Calculated properties

[RPBE] Ru solute at the Σ5(001) twist GB in bcc Mo, 1.01 solute atoms/nm² (remark: the same calculation in r2SCAN missed its lab check): min. E_seg, E(most stable segregation site) − E(most stable site in bulk Mo) = -1.06 eV